tetragonal La2Te (I4/mmm) was studied in r²SCAN, where its net spin moment equals 0.00 μ_B/atom.
orthorhombic HgTl2In (Cmmm) was studied in r²SCAN, where its net spin moment equals 0.00 μ_B/atom.
Within r²SCAN, gamma-Sr2GeSe4 is found to have a net spin moment of 0.00 μ_B/atom.
Within r²SCAN, cubic SrGeO3 is found to have a net spin moment of 0.00 μ_B/atom.
trigonal Sc3PtCu2 (P-3m1) was studied in PBEsol, where its net spin moment equals 0.00 μ_B/atom.
orthorhombic BiInO3 (Pcca) was studied in HSE06, where its net spin moment equals 0.00 μ_B/atom.
Within r²SCAN+U, triclinic Cu2Mg3(AsO4)4 (P1) is found to have a net spin moment of 0.00 μ_B/atom.
Within r²SCAN, Hf3IrCu2 (P-3m1) is found to have a net spin moment of 0.00 μ_B/atom.
Within r²SCAN+rVV10, trigonal Mg2Ti3O8 (P31c) is found to have a net spin moment of 0.00 μ_B/atom.
Within r²SCAN, FeIr5Al6 (Cmmm) is found to have a net spin moment of 0.00 μ_B/atom.
cubic Au2TiAl (Fm-3m) was studied in r²SCAN, where its net spin moment equals 0.00 μ_B/atom.
Within r²SCAN+U, tetragonal Ba3CrO5 (I4/mcm) is found to have a net spin moment of 0.00 μ_B/atom.